DFT (r2SCAN) predicts that CaZn2N2 (P-3m1) has a density of 5.39 g/cm3, an energy relative to competing phases of -96 meV per atom and a cohesive energy Ec of 3.47 eV/atom.

DFT (r2SCAN) gives Mn2RuPt (Fm-3m, cubic) a density of 11.90 g/cm3 and a cohesive energy Ec of 4.98 eV/atom.

r²SCAN+rVV10 predicts that Ta2RhIrSn2 (P-4m2, tetragonal) has a density of 12.72 g/cm3, an energy relative to competing phases of -1 meV per atom and a cohesive energy Ec of 6.74 eV/atom.

In the lab, Li3Bi (Fm-3m) shows a density of 5.03 g/cm³ (cubic, X-ray). DFT (r2SCAN) predicts that cubic Li3Bi (Fm-3m) has a density of 5.07 g/cm3, an energy relative to competing phases of 7 meV per atom and a cohesive energy Ec of 2.38 eV/atom.

Experimentally, AgInSnS4 (spinel, Fd-3m) has a density of 4.923 g/cm³ (X-ray density). r²SCAN+rVV10 predicts that AgInSnS4 (Imma, orthorhombic) has a density of 4.99 g/cm3, an energy relative to competing phases of -30 meV per atom and a cohesive energy Ec of 3.66 eV/atom.

DFT (r2SCAN) gives LuPaIr2 (Pmc21, orthorhombic) a density of 16.09 g/cm3, a cohesive energy Ec of 7.22 eV/atom and a N(EF) of 0.665 per eV per atom.

DFT (r2SCAN) gives EuMn2Si2 (I4/mmm, tetragonal) a density of 5.89 g/cm3, an energy relative to competing phases of -61 meV per atom and a cohesive energy Ec of 4.14 eV/atom.

r²SCAN+U predicts that MnB2O4 (I-4) has a density of 3.82 g/cm3.

Measurements on K2SO4 (α) find a density of 2.66 g/cm³ (293 K). DFT (PBE) predicts that K2SO4 (Cmc21, orthorhombic) has a density of 2.31 g/cm3, an energy relative to competing phases of 24 meV per atom and a cohesive energy Ec of 4.31 eV/atom.

DFT (r2SCAN) predicts that Ti3BC (R-3m, rhombohedral) has a density of 4.47 g/cm3, a cohesive energy Ec of 6.31 eV/atom and a N(EF) of 0.68 per eV per atom.

r²SCAN+U+rVV10 predicts that MnTi2I6 (P-31m, trigonal) has a density of 4.90 g/cm3 and an energy relative to competing phases of 0 meV per atom.

r²SCAN+rVV10 gives Mn3Cu4Be2Bi (P4/nmm, tetragonal) a density of 7.80 g/cm3, an energy relative to competing phases of 117 meV per atom, a cohesive energy Ec of 3.70 eV/atom and a N(EF) of 0.44 per eV per atom.